DFT results

Compound & Space group & Case & Method & Remark & Result \\
\hline
(110)-oriented ordered NiGa$_{0.25}$Al$_{0.75}$ surface & Im-3m & - & RPBE & on the NiAl side of (110), next to Ni & RPBE energy barrier for dissociative chemisorption of H$_{2}$(g) 0.49 eV; E$_{TS}$ for H$_{2}$ dissociation in RPBE 0.49 eV \\
Hf3Cd4B4 & R-3m & (0001) surface & RPBE & on (0001), nearest to Cd & RPBE energy barrier for dissociative chemisorption of H$_{2}$(g) 1.80 eV; E$_{TS}$ for H$_{2}$ dissociation in RPBE 1.80 eV \\
Hf$_{3}$TlB$_{5}$ (hafnium thallium boride) & P-6m2 & (0001) surface plane & RPBE & on (0001), next to Tl & RPBE energy barrier for dissociative chemisorption of H$_{2}$(g) 1.98 eV; E$_{TS}$ for H$_{2}$ dissociation in RPBE 1.98 eV; E$_{ads}$(dissociated H$_{2}$, adjacent fragments, RPBE) 1.52 eV \\
Pt-Zn-Al compound Pt$_{4}$Zn$_{11}$Al & P4/mmm & (101) surface plane & RPBE & on the Pt2Zn5Al side of (101), next to Pt & RPBE energy barrier for dissociative chemisorption of H$_{2}$(g) 0.48 eV; E$_{TS}$ for H$_{2}$ dissociation in RPBE 0.48 eV; E$_{ads}$(dissociated H$_{2}$, adjacent fragments, RPBE) 0.19 eV \\